DFT results

According to r²SCAN, WN2 in P6422 has an electric field gradient Vzz at W of 1.70 ×10²¹ V/m², a η of the EFG at W of 0.05, an electric field gradient Vzz at N of -0.84 ×10²¹ V/m², a η of the EFG at N of 0.13, a magnitude of e²qQ/h at the N site of 0.416 MHz and a highest pure quadrupole resonance frequency of nitrogen of 0.325 MHz.

According to r2SCAN+rVV10, CsLiAc2Se4 in Cmcm has an electric field gradient Vzz at Cs of -2.86 ×10²¹ V/m², a η of the EFG at Cs of 0.20, a magnitude of e²qQ/h at the Cs site of 0.237 MHz, a highest pure quadrupole resonance frequency of cesium of 0.051 MHz, an electric field gradient Vzz at Li of -0.054 ×10²¹ V/m² and a η of the EFG at Li of 0.27.

According to r²SCAN, Rb3CuF7 in P4/mbm has an electric field gradient Vzz at Cu of 11.2 ×10²¹ V/m², a η of the EFG at Cu of 0.04, a magnitude of e²qQ/h at the Cu site of 59.6 MHz and a highest pure quadrupole resonance frequency of copper of 29.8 MHz.

According to r²SCAN, LaMn6As4 in P-6m2 has an electric field gradient Vzz at La of -6.66 ×10²¹ V/m², a η of the EFG at La of 0.01, a magnitude of e²qQ/h at the La site of 33.2 MHz and a highest pure quadrupole resonance frequency of lanthanum of 7.11 MHz.

At the r²SCAN level, Zr6CuIn2 in P-62m shows an electric field gradient Vzz at Cu of 5.85 ×10²¹ V/m², a η of the EFG at Cu of 0.00, a magnitude of e²qQ/h at the Cu site of 31.1 MHz, a highest pure quadrupole resonance frequency of copper of 15.6 MHz, an electric field gradient Vzz at In of 17.0 ×10²¹ V/m² and a η of the EFG at In of 0.00.

At the r2SCAN+rVV10 level, Pt3RhSe8 in R-3m shows an electric field gradient Vzz at Rh of 4.47 ×10²¹ V/m² and a η of the EFG at Rh of 0.00.

At the r2SCAN+rVV10 level, KAcSiSe4 in P21/m shows an electric field gradient Vzz at Si of 1.02 ×10²¹ V/m² and a η of the EFG at Si of 0.97.

According to r2SCAN+rVV10, BiHg4Se2Cl5 in P21/c has an electric field gradient Vzz at Bi of 15.2 ×10²¹ V/m², a η of the EFG at Bi of 0.24, a magnitude of e²qQ/h at the Bi site of 155 MHz and a highest pure quadrupole resonance frequency of bismuth of 25.8 MHz.

According to r²SCAN, MnRh4Zn2Ge in P4/mmm has an electric field gradient Vzz at Mn of -0.23 ×10²¹ V/m², a η of the EFG at Mn of 0.03, a magnitude of e²qQ/h at the Mn site of 1.87 MHz, a highest pure quadrupole resonance frequency of manganese of 0.560 MHz, an electric field gradient Vzz at Rh of 2.23 ×10²¹ V/m² and a η of the EFG at Rh of 0.61.

According to r²SCAN, NbRh3In2 in P4/mmm has an electric field gradient Vzz at Nb of 2.02 ×10²¹ V/m², a η of the EFG at Nb of 0.00, a magnitude of e²qQ/h at the Nb site of 15.6 MHz, a highest pure quadrupole resonance frequency of niobium of 2.61 MHz, an electric field gradient Vzz at In of -3.41 ×10²¹ V/m² and a η of the EFG at In of 0.00.

According to r2SCAN+U, MnPt3O6 in Cmmm has an electric field gradient Vzz at Mn of 5.22 ×10²¹ V/m², a η of the EFG at Mn of 0.71, a magnitude of e²qQ/h at the Mn site of 41.7 MHz and a highest pure quadrupole resonance frequency of manganese of 11.6 MHz.

At the r²SCAN level, TlFeVSe3 in P2_1/m shows an electric field gradient Vzz at Tl of 15.5 ×10²¹ V/m², a η of the EFG at Tl of 0.40, an electric field gradient Vzz at Fe of -8.36 ×10²¹ V/m², a η of the EFG at Fe of 0.37, an electric field gradient Vzz at V of 3.18 ×10²¹ V/m² and a η of the EFG at V of 0.42.